First-principles data

crystal & space group & case & functional & remark & result \\
\hline
Mo-doped polar orthorhombic (Pca2_1) HfO2 with Mo on 12.5% of the cation sites and compensating vacancies on 6.25% of the cation sites & - & stress-free, one quasi-random Hf26Mo4O64 cell, single domain, axis 1 the long one and 3 along the polarization as counted from fluorite & DFT (PBEsol) & not checked against measurements; functionals disagree widely & piezoelectric constant d33,f of a clamped film (along c) -6.36 pm/V \\
Ga2O3 with an amorphous structure & - & Ga atom (neighbours O at 1.89, 1.90, 1.91, 1.95 and 1.99 Å; nearest metal Ga at 2.85 Å; 4.05 Å from the defect) at an O vacancy (charge +1; the missing O was bonded to 3 Ga; nearest metals Ga at 1.7 Å, Ga at 1.7 Å, Ga at 2.5 Å, Ga at 3.1 Å and Ga at 3.1 Å) & LAK on r2SCAN geometries & not checked against measurements; a learned potential made the glass; the isotropic part lacks core polarization; this form is never the stable one in HSE06 & isotropic ⁶⁹Ga hyperfine coupling 48.5 MHz; principal ⁶⁹Ga hyperfine value (smallest in size) 46.3 MHz; principal ⁶⁹Ga hyperfine value (middle in size) 46.6 MHz; principal ⁶⁹Ga hyperfine value (largest in size) 52.5 MHz \\
wurtzite GaN & - & W in an interstitial position (W_{i}), net spin 1 μB at charge +3 and 2 μB at charge +2, in a metastable form at charge +3 & hybrid DFT (HSE06) & such values missed their lab check & relaxation energy (charge +3, from the geometry of charge +2) 0.60 eV; Huang Rhys factor (charge +3, from the geometry of charge +2) 16; effective phonon energy (charge +3, along the +3/+2 configuration coordinate) 32 meV; relaxation energy (charge +2, from the geometry of charge +3) 0.69 eV; Huang Rhys factor (charge +2, from the geometry of charge +3) 18; effective phonon energy (charge +2, along the +3/+2 configuration coordinate) 33 meV \\
bixbyite In2O3 & Ia-3, no. 206 & substitutional Na on the In site (NaIn), C2-symmetric In site, neutral, 1e20 defects/cm³ & r2SCAN + T-matrix and Boltzmann transport & this method missed its lab check & lattice thermal conductivity at 200 K 16.2 W/(m K); lattice thermal conductivity at 400 K 8.17 W/(m K); lattice thermal conductivity at 600 K 5.70 W/(m K) \\